DFT results

Task: estimate the AFQMC result for H2CdO2 [Cm].
Answer: energy of cohesion 3.433 eV per atom

Task: estimate the HSE06 result for Al2CO [R-3m] (at 3 GPa).
Answer: calculated minimum direct energy gap 1.825 eV

Q: What does r2SCAN give for L11 PdPt?
A: The DOS near E_F (about ±0.2 eV) is 1.821 states/eV per atom, the ⟨v_F⟩ is 3.542 10⁵ m/s, the G_VRH is 58.35 GPa, the Hill-averaged Young's modulus is 161.5 GPa, the elastic tensor component C11 is 337.5 GPa and the elastic tensor component C12 is 191.6 GPa.

Q: What does GAM give for orthorhombic AlAg₄ [Immm] (at 15 GPa)?
A: The min. optical phonon freq. at Γ (imag. as negative) is 70.07 cm⁻¹.

Experimentally, HfO2 (P21/c) has a band gap of 5.7 eV (monoclinic).
Q: What does DD-r2SCANH give for m-HfO₂?
A: The calculated bandgap energy is 6.47 eV.

Q: What does PBEsol give for chalcopyrite InCuS₂ [I4̄2d] (-3% biaxial strain in the (100) plane, other dimensions held)?
A: The strain-induced change in total energy is 20.49 meV per atom and the avg. in-plane stress (+ = tension) is -5.655 GPa.

Task: estimate the PET-OMat-S (machine-learned potential) result for Ga5AlN2P4 [P3m1].
Answer: E_f -0.28 eV per atom

Task: estimate the RPA@r2SCAN result for orthorhombic SnNi₂Ta₂ [Cmmm].
Answer: E_f -0.16 eV per atom